According to r2SCAN meta-GGA, monoclinic Ti2W2Co3PtSi8 (space group C2/m) has a theoretical energy gap of 0.00 eV. According to TM, the trigonal Al2BP2As(11-20) surface (space group P3m1) (7.4 Å thick) has a theoretical energy gap of 0.98 eV. According to HSE06 hybrid DFT, TiPtAuCu (space group I-4m2) has a theoretical energy gap of 0.00 eV. According to HSE06 hybrid DFT, orthorhombic CaPb3Mo2O10 (space group Pmm2) has a theoretical energy gap of 3.07 eV. According to DD-RSH-CAM, orthorhombic NaLi2Ba3SbBi2 (space group Amm2) has a theoretical energy gap of 1.07 eV. According to rev-vdW-DF2, tetragonal Sc2Pd2Sn (space group P4/mbm) has a theoretical energy gap of 0.00 eV. At the HSE06 hybrid DFT level, the trigonal MnNi3Zn2(10-10) surface (space group P-3m1) (10.4 Å thick) shows a theoretical energy gap of 0.00 eV. At the HSE06 hybrid DFT level, the (11-20) surface of InAl3BAs5 (space group R3m) (7.9 Å film) shows a theoretical energy gap of 1.59 eV.